At the HSE06-D3(BJ)//r²SCAN+rVV10 level, the reaction GeH3CH3(g) → GeH2CH3* + H* (dissociative adsorption) at neighbouring atoms of two dimers in one row (bare Ge and bare Ge) on clean Ge(001)-(2×1) (2.56 nm² surface cell) (remark: r2SCAN+rVV10 missed its lab check on barriers) shows an activation barrier relative to the adsorbed state of 0.80 eV, an apparent activation energy (TS relative to the separated reactants) of 0.12 eV, a reverse barrier of 1.71 eV and an effective energy barrier (largest climb from any state to any later state on the path) of 0.80 eV. At the rev-vdW-DF2//r²SCAN+rVV10 level, the reaction N-H* + GaMe3 → N-GaMe2* + CH4 (first ligand exchange) on α-cristobalite SiO2(101) with 4.9 NH2 per nm² (1.63 nm² cell) (remark: r2SCAN+rVV10 missed its lab check on barriers; the surface is metastable, as it has a lower form) shows an energy barrier relative to the adsorbed reactants of 1.33 eV, a ΔE‡ relative to separated reactants of 0.34 eV and a reverse barrier height measured from the adsorbed product state of 1.60 eV.